DFT results

unsupported 6-cation-layer HfO2 (101) slab cleaved from the tetragonal P42/nmc phase, Miller indices refer to a 3.6 × 3.6 × 5.2 Å cell, 1×2 supercell, clean surfaces | r2SCAN+rVV10 (remark: not checked against measurements; it may have no barrier to the lower form; only metastable) | surface stress along the cell's 7.13 Å edge (positive if tensile): 3.27 N/m | surface stress perpendicular to the cell's 7.13 Å edge (positive if tensile): 4.76 N/m | magnitude of the shear surface stress along the cell's 7.13 Å edge: 0.01 N/m